Calculated properties

NbVF6 [I4/mmm], ε_biax = +3% in the (001) plane by PBEsol => strain perpendicular to the (001) plane -0.409 %
MgLi2SiSSe3 [Cm] by r2SCAN => lowest Γ-point phonon frequency excluding acoustic modes (imaginary reported as negative) 83.50 1/cm, average electronic part of the relative permittivity 4.394, mean long-wavelength refractive index 2.096